CaCrSi2O6 (C2/c) was studied in HSE06, where its largest sphere-integrated Cr moment magnitude equals 3.16 μB. Within r²SCAN, ScMgIr2 (Fm-3m) is found to have a Sc 3d electron count per atom (filled states) of 1.9, a centroid of the occupied Sc 3d PDOS (E_F = 0) of -2.59 eV, an Ir 5d electron count per atom (filled states) of 8.3 and a centroid of the occupied Ir 5d PDOS (E_F = 0) of -2.32 eV. Within r²SCAN, Mn2InC (P63/mmc) is found to have an interband ε_2 at 0.5 eV of 35, an interband ε_2 at 0.75 eV of 26, an interband ε_2 at 1 eV of 30, an interband ε_2 at 1.25 eV of 32, an interband ε_2 at 1.5 eV of 32 and an interband ε_2 at 2 eV of 23. KHg2PdF8 (P-1) was studied in HSE06, where its calculated minimum direct energy gap equals 3.34 eV. La5Si3 (I4/mcm) was studied in r²SCAN, where its closest La–La contact distance equals 3.09 Å, its closest Si–Si contact distance equals 3.09 Å and its shortest La–Si bond length equals 3.12 Å. Zr2Rh5ZnB2 (P4/mbm) was studied in r²SCAN, where its atomic volume equals 13.4 Å³/atom. Sr2Ag2Sn3 (C2/m) was studied in r²SCAN, where its Sr 4d projected DOS at the Fermi level (states/eV per Sr atom) equals 0.50, its Ag 4d projected DOS at the Fermi level (states/eV per Ag atom) equals 0.064, its Sn 5s projected DOS at the Fermi level (states/eV per Sn atom) equals 0.067 and its Sn 5p projected DOS at the Fermi level (states/eV per Sn atom) equals 0.54. AgAuF3 (P21/c) was studied in r²SCAN, where its shortest Au–F bond length equals 1.96 Å and its shortest Ag–F bond length equals 2.34 Å. Ag2UO2(SeO3)2 (P21/c) was studied in r²SCAN, where its electron density-of-states effective mass equals 46 m_0, its 300 K effective density of conduction-band states N_C equals 7.8e+21 cm^-3, its energy separation to the next conduction band equals 0.00 eV, its hole eff. mass equals 7.7 m_0, its hole DOS effective mass equals 8.4 m_0 and its effective density of states in the valence band at 300 K equals 6.1e+20 cm^-3. Sr3PdGa10O20 (C2/m) was studied in r²SCAN, where its ΔE_f equals -2.19 eV per atom. MgCoRhSi (F-43m) was studied in HSE06, where its calculated electronic band gap equals 0.00 eV. Within r2SCAN+rVV10, Na2Mg2(C2O4)3·2H2O (P21/c) is found to have a calculated electronic band gap of 4.15 eV. Within r²SCAN, ZnMo2O7 (P21) is found to have a m_e* (2° from c*) of 2.4 m_0, an electron effective mass along a direction 2° from [100] of 6.9 m_0 and a m_e* along b of 16 m_0. Within r²SCAN, AlSiCN (P3m1) is found to have an ab-plane hole mass of 0.76 m_0 and a c-axis hole effective mass of 5.0 m_0. Within r²SCAN, Sr2CuTiSe5 (Cmc21) is found to have an atomic volume of 24.4 Å³/atom. Within r2SCAN+rVV10, Bi2In3S7 (Cmc21) is found to have a density of states at the Fermi level of 0.29 per eV per atom. Na6PbBr8 (Fm-3m) was studied in r2SCAN + spin-orbit coupling, where its valence-band spin splitting equals 0.00 meV, its spin-splitting parameter α of the valence band equals 0.00 eV Å, its spin-splitting energy ΔE (CB) equals 0.00 meV and its spin-splitting coefficient α_CB equals 0.00 eV Å. BaAg2GeAs (I4mm) was studied in r²SCAN, where its worst-axis resistivity scaling figure of merit ρ_0 × λ equals 25.0 ×10⁻¹⁶ Ω m². Within r²SCAN, FeTh2Se5 (C2/c) is found to have a shortest Fe–Se bond length of 2.63 Å and a shortest Th–Se bond length of 2.89 Å. Within r²SCAN, Ba2Pt4InGa3 (P-4m2) is found to have an In 5p electron count per atom (filled states) of 2.0, a centroid of the occupied In 5p PDOS (E_F = 0) of -3.51 eV, a Ga 4s electron count per atom (filled states) of 1.4, a centroid of the occupied Ga 4s PDOS (E_F = 0) of -6.46 eV, a Ga 4p electron count per atom (filled states) of 2.2 and a centroid of the occupied Ga 4p PDOS (E_F = 0) of -3.24 eV. MgIn6Ga (P4/mmm) was studied in r²SCAN, where its ε′(633 nm) equals -44 and its ε″(633 nm) equals 16. Within r²SCAN, NbRh2Al3 (P4/mmm) is found to have a ⟨q_Bader⟩(Nb) of 0.01 e, a ⟨q_Bader⟩(Rh) of -2.29 e and a ⟨q_Bader⟩(Al) of 1.52 e. Within r²SCAN, SrAg5Al7 (Imm2) (remark: metallic, and in good metals electrons carry most of the heat) is found to have a ratio of bulk modulus to shear modulus of 1.67, a longitudinal elastic wave velocity (v_l) of 5.21 km s⁻¹, a transverse wave speed c_T of 3.01 km s⁻¹, an average speed of sound of 3.34 km s⁻¹, a Debye temperature of 379 K and a minimal lattice thermal conductivity (k_min) of 0.91 W/m·K. Within r²SCAN, La4Ni2Au (Cc) is found to have an Au 5d electron count per atom (filled states) of 9.5 and a centroid of the occupied Au 5d PDOS (E_F = 0) of -5.03 eV.